## InGaZnO4 (amorphous, low density, 5.53 g/cm³), In atom (with a share of the trapped electrons; neighbours O at 2.14, 2.20, 2.20 and 2.47 Å; nearest metal Ga at 2.60 Å; 1.71 Å from the defect) at an O vacancy (charge 0; the missing O was bonded to 1 In and 2 Ga; nearest metals Ga at 1.5 Å, In at 1.7 Å, Ga at 2.5 Å, Zn at 3.3 Å and In at 3.4 Å)
LAK ΔSCF on r²SCAN geometries results
remark: not checked against measurements; a learned potential made the glass
core-level In 3d binding-energy shift (relative to its element's mean in the defect-free film): -0.30 eV